Calculated properties

Formula  Space group  Case  Functional  Remark  Result
GaN(0001) with an Cl to top-Ga ratio of 3:4  -  one impact of a neutral 25 eV Xe atom, normal incidence, impact parameter 1.42 Å to Cl (1.8 Å above the top) and 0.16 Å to Ga (0.1 Å below the top), slab at 0 K  r2SCAN molecular dynamics  not checked against measurements; one trajectory, not a mean  number of the slab's bonds left broken (between the atoms that remain, after relaxing) 6; number of new bonds in the slab (between the atoms that remain, after relaxing) 8
the reaction CHCCHCC* → CCCHCC* + H* on Al/Co-terminated CoAl(110) precovered with 14.3 Al per nm²  -  0.91 nm² cell  RPBE//rev-vdW-DF2  the surface itself rearranges  activation barrier from the adsorbed reactant 1.74 eV; reverse activation barrier from the separately adsorbed products 1.91 eV; energy of the transition state less that on the clean surface, both relative to the gas 1.81 eV
c-In2O3  -  pair made of O-site N and In-site Ga (N_O–Ga_In), charge +3, spin 1, on the In site with 6 O at a mean 2.19 Å, about C1 symmetry, nucleus: O with 1 Ga at 1.97 Å and 3 In at 2.19 to 2.24 Å, 2.99 Å from the atom with the most spin  DD-PBE0 on HSE06 geometries  the ground state is unsure  isotropic ¹⁷O hyperfine coupling a -3.80 MHz; axial ¹⁷O hyperfine coupling b (A∥ = a + 2b) -2.35 MHz; quadrupole coupling eQVzz/h of ¹⁷O -2.29 MHz; net spin on the atom (in its Voronoi cell) 0.026 electrons
reaction Cu(hfac)2* + H* → Cu(hfac)* + Hhfac* on Al/Cu-terminated η2-CuAl(001) (axes b < c < a)  -  Hhfac: hexafluoroacetylacetone (enol), hfac: hexafluoroacetylacetonate  optB88-vdW//rev-vdW-DF2  the same calculation in rev-vdW-DF2 missed its lab check  activation barrier from the separately adsorbed reactants 1.75 eV
sapphire (Al2O3)  -  pair made of Al-site Y and Al-site La (Y_Al–La_Al), charge -1, spin 1/2, about C1 symmetry, nucleus: O with 3 Al at 1.80 to 2.00 Å and 1 La at 2.43 Å, 3.09 Å from the atom with the most spin  PBEsol on HSE06 geometries  -  isotropic ¹⁷O hyperfine coupling a -62.7 MHz; axial ¹⁷O hyperfine coupling b (A∥ = a + 2b) -2.59 MHz; quadrupole coupling eQVzz/h of ¹⁷O 3.59 MHz; net spin on the atom (in its Voronoi cell) 0.052 electrons
wurtzite AlN  P63mc  pair made of Al-site Mg and Al-site Hf (Mg_Al–Hf_Al), charge -1, spin 1/2, about Cs symmetry, nucleus: N with 3 Al at 1.87 to 1.89 Å and 1 Hf at 2.12 Å, 2.12 Å from the atom with the most spin  DFT-HSE06  rough, as it's sensitive to the k-mesh  principal ¹⁴N hyperfine value (smallest in size) 4.50 MHz; principal ¹⁴N hyperfine value (middle in size) 4.70 MHz; principal ¹⁴N hyperfine value (largest in size) 8.43 MHz; core-polarization part of the isotropic ¹⁴N hyperfine coupling -0.62 MHz
non-crystalline SnO2  -  reaction Sn-O + NH3 → Sn-NH2 + H-O of one molecule with one Sn-O bond, in the transition state of attack at Sn bonded to 5 O, leaving O bonded to 3 Sn at 106° and 126° to the reacting bond, a single 2.05 Å bond selected for low TS energy  r2SCAN+rVV10  a learned potential made the glass; other bonds change too; the attacked bond doesn't fully break  Bader charge of the attacked Sn 2.49 e; Bader charge of the leaving O -1.30 e; Bader charge of the molecule's N -1.42 e; Bader charge of the transferred H 0.63 e
CSi  P63mc  He_i at the 30° Si-core Shockley partial in the basal plane, 4H polytype, Burgers vector 1/3⟨1-100⟩, line along ⟨11-20⟩, glide plane (0001), core structure: glide set, with its core atoms paired along the line, one defect per 12.3 Å of line  HSE06 on r2SCAN geometries  the same calculation in r2SCAN missed its lab check in Si  binding energy to the dislocation (positive if they attract, charge 0) 0.61 eV
diamond (C)  -  Se at a substitutional site (Se_C), charge +1, spin 1/2, about Cs symmetry, nucleus: Se with 4 C at 1.79 to 1.84 Å, part of the defect and with the most spin  r2SCAN on HSE06 geometries  the isotropic part lacks core polarization; in a test radical the isotropic part was over 25% off the all-electron value  isotropic ⁷⁷Se hyperfine coupling a 1525 MHz; axial ⁷⁷Se hyperfine coupling b (A∥ = a + 2b) 150 MHz
subsurface interstitial O in stepped Ru(10-15)  -  O coverage 4.9 atoms/nm² (5 per cell), most weakly bound atom at its most stable site 2.15–4.3 Å below the surface, the rest staying adsorbed  rev-vdW-DF2  -  height of O above the clean surface's top atoms -4.43 Å; distance from O to the nearest Ru 1.90 Å; distance from O to the nearest other O of the layer 5.59 Å; Bader charge of O -0.92 e
(Ca, W) co-doped monoclinic Hf0.5Zr0.5O2 (P21/c) with 3.12% Ca and 3.12% W on the cation sites  -  σ = 0, single SQS configuration, Hf15Zr15CaWO64  DFT-r2SCAN  not checked against measurements  energy relative to the polar Pca21 phase -48.4 meV per formula unit
clean Si(001)-2×1, with its top layer of Sb  -  reaction In (adatom) + Sb (top layer) → In (top layer) + Sb (adatom) (an adatom's exchange into the top layer), 2.36 nm² cell  RPBE//r2SCAN+rVV10  not checked against measurements; its electronic state is in doubt  reverse barrier (largest rise from a minimum to a saddle) 0.22 eV
zinc and titanium co-doped Al0.75Sc0.25N, rocksalt phase, at 8.33% and 8.33% of the cation sites, respectively  -  σ = 0, single SQS configuration, Al28Sc12Ti4Zn4N48  r2SCAN+rVV10  not checked against measurements  lattice constant a 4.208 Å
interstitial O near the interface of Al2O3 on GaN(0001)  -  0.0 Å into the GaN from interface 2, the N face, (000-1), of GaN against Al2O3, bonded to 3 Ga at charge +2, bonded to 3 Al at charge -2  TASK  one site in one model; a metastable level in HSE06; includes a wider rearrangement of the stack; the defect moves or rebonds away from this site; its depth differs with its charge; the same calculation in HSE06 missed its lab check  transition level above valence band of GaN (+2/+1) 1.44 eV; transition level above valence band of GaN (+1/0) 0.60 eV
monoclinic HfO2  P21/c  Ba on Hf's site next to Ti on Hf's site, charge -3, spin 1/2, about C1 symmetry, nucleus: Hf with 7 O at 2.06 to 2.21 Å, 3.2 Å from the atom with the most spin  DFT-HSE06  hardly checked against measurements for such a metal; the isotropic part lacks core polarization  principal ¹⁷⁷Hf hyperfine value (smallest in size) 15.8 MHz; principal ¹⁷⁷Hf hyperfine value (middle in size) 16.3 MHz; principal ¹⁷⁷Hf hyperfine value (largest in size) 17.0 MHz
α-cristobalite SiO2(101) with 4.9 single silanols per nm²  -  band of the Si-O stretch of O bonded to Hf and Si (one mode per cell) at the reacting site before the step O-Hf(C5H5)(OH)2* + H2O → O-Hf(OH)3* + CpH (earlier: HfCp(NMe2)3 binds at O-H and loses NMe2 as HNMe2, then H2O replaces the grafted group's NMe2 with OH, releasing HNMe2 (twice)), 1.6 nm² cell  rev-vdW-DF2  not checked against measurements  infrared intensity (per cell, field normal to the surface) 370 km/mol
TiN(111) slab capped by a complete layer of NH in place of the next N plane  -  I atom (in I3Ti; bonded to Ti; accepting an H bond from N; one of 3 alike) of the adsorbed product of the step N-H* + TiI4 → N-TiI3* + HI, θ = 1.08 nm⁻²  PBEsol ΔSCF on r2SCAN+rVV10 geometries  its lab check passed, but had no case like this; an idealized termination; the product may have lower forms  core-level I 3d5/2 binding energy (from the Fermi level, calibrated to one measured line) 618.63 eV
silicon vacancy (V_Si) near the interface of SiO2 with (110)-oriented Si0.75Ge0.25 coherently strained to silicon  -  8.7 Å into Si0.75Ge0.25 from interface 1, local environment 3 Ge + 1 Si  DFT-HSE06  one site in one model; one charge is only metastable; this method missed its lab check  transition level above valence band of Si0.75Ge0.25 (-2/-3) 1.20 eV; transition level below conduction band of Si0.75Ge0.25 (-2/-3) -0.31 eV; transition level above valence band of amorphous SiO2 (-2/-3) 5.03 eV; transition level below conduction band of amorphous SiO2 (-2/-3) 2.44 eV
zinc-blende InP  -  pair made of interstitial H and In-site Sn (H_i–Sn_In), global-minimum configuration found for each charge state  DFT-HSE06  the pair may not be bound  transition level above the valence band top at a hydrostatic volume change of -1.5% (+2/0) 0.717 eV; transition level above the valence band top at a hydrostatic volume change of +1.5% (+2/0) 0.769 eV; transition level above the valence band top at -2% biaxial strain in the (001) plane in the most favourable orientation (+2/0) 0.648 eV; transition level above the valence band top at +2% biaxial strain in the (001) plane in the most favourable orientation (+2/0) 0.662 eV; transition level above the valence band top at -1% strain under uniaxial stress along [110] in the most favourable orientation (+2/0) 0.680 eV; transition level above the valence band top at +1% strain under uniaxial stress along [110] in the most favourable orientation (+2/0) 0.721 eV
amorphous phase of In-Ga-Zn-O with 3:2:1 cation stoichiometry  -  O atom (bonded to 1 In and 2 Ga; 1.73 Å from the defect) at an O vacancy holding one H (charge +1; as H on metal; the missing O was bonded to 1 In and 2 Ga; nearest metals Ga at 1.7 Å, Ga at 2.1 Å, In at 2.5 Å, Ga at 3.0 Å and Zn at 3.6 Å)  HSE06 on r2SCAN geometries  such values missed their lab check; a learned potential made the glass  quadrupole coupling C_Q of ¹⁷O 7.06 MHz
bare Mo(110)  -  band of the symmetric Mo-C stretch of CH2 bonded to three Mo (mixed with the rock of CH2 bonded to three Mo; 2 modes per cell) at the reacting site after the step Me* → CH2* + H* (earlier: Me is adsorbed alone), 1.1 nm² cell  DFT-PBEsol  not checked against measurements; the product may have lower forms  infrared intensity (per cell, field normal to the surface) 1.0 km/mol
W(110) with 0.9 I/nm² on the terrace  -  etch step *W + *I → WI(g) (the W is an adatom, and takes I from the terrace), 1.13 nm² supercell  rev-vdW-DF2//r2SCAN+rVV10  not checked against measurements; the open-shell product is less sure  reaction energy (to the separated products) 7.84 eV; desorption energy of the gaseous product 7.32 eV
amorphous Si44O66 (SiOₓ, x = 1.5)  -  reaction Si-Si + HCl → Si-Cl + H-Si of one molecule with one Si-Si bond, one 2.42 Å Si–Si bond chosen for a low-energy product, attacked Si bonded to 2 O and 2 Si, leaving Si bonded to 2 O and 2 Si at 102°, 111° and 117° to the bond  transition-state theory on r2SCAN+rVV10  not checked against measurements; the glass is a bond-switching model; other bonds change too; the highest of 3 saddles; no tunnelling or back reaction  log10 of the prefactor in s⁻¹ (including the zero-point term, 900 °C) 11.9
GaAlAs2 (P-4m2) with C on 1.56% of the As sites (3.4×10²⁰ cm⁻³)  -  ordered alloy, periodic array of neutral dopants, at the undoped r2SCAN lattice, no spin-orbit coupling  LAK on r2SCAN geometries  not checked against measurements  number of free holes per dopant 1